DFT results

* bare Si(111)-(2×2) surface with adatoms, reaction PH2C(CH3)3(g) → PH2* + C(CH3)3* (dissociative adsorption; PH2 goes to the Si rest atom and C(CH3)3 to the Si adatom) at an adatom and the nearest rest atom (bare Si and bare Si), slab model with a 1.54 nm² lateral cell: r2SCAN+rVV10 ZPE correction to the reaction energy, separated reactants → product 0.00 eV
* a-Si3N4 with coverages of 4.3 nm⁻² for F and 4.3 nm⁻² for NH, etch step ClF3(g) → ClF2 (on a further N) + F (on the site's own Si), with none of the surface's bonds parted (the first reaction of ClF3 near the Si-N back bond of (*N)SiF3; once the site has reacted with 2 HF), site Si initially bonded to F (1.57 Å), F (1.58 Å), F (1.58 Å) and N (1.67 Å), 1.16 nm² cell: r2SCAN+rVV10 (remark: its edge-sharing tetrahedra may be unusually reactive; one patch of a glass that a learned potential made; one site of one small amorphous model; the product is barely a minimum; the surface is metastable, as it has a lower form) zero-point energy correction to the reaction energy relative to the separated reactants 0.02 eV
* Ge(111):H (1 H per top Ge), etch step (*Ge)2GeH2 → the surface without it + GeH2(g) (GeH2 leaving; once the site has reacted with 1 H2), simulation box with 1.25 nm² in-plane area: r2SCAN+rVV10 (remark: includes the relief of any strain from the step before) zero-point energy change of reaction, to the separated products -0.17 eV